Computed values

trigonal Sn₄VSe₁₀ in P3̄m1 by rVV10 => average DOS within approximately ±0.4 eV of the Fermi level 0.332 states/eV per atom, spin polarisation near the Fermi level 53.07 %, largest atomic spin magnetic moment 1.552 μB
monoclinic ordered PtNbMo₀.₅W₀.₅S₆ in C2 by r2SCAN+rVV10 => average DOS within approximately ±0.4 eV of the Fermi level 0.458 states/eV per atom
tetragonal RuIr₅Ta₂Ge₄ in I4/mmm, +0.8% biaxial strain parallel to (001) by mBEEF => average DOS within approximately ±0.4 eV of the Fermi level 0.466 states/eV per atom
FePb4 in P4/mcc, on the lattice of FeSn4 by GGA-PBEsol => average DOS within approximately ±0.4 eV of the Fermi level 0.663 states/eV per atom, spin polarisation near the Fermi level -20.77 %, C11 91.05 GPa, C12 14.10 GPa, C13 99.47 GPa, C33 131.8 GPa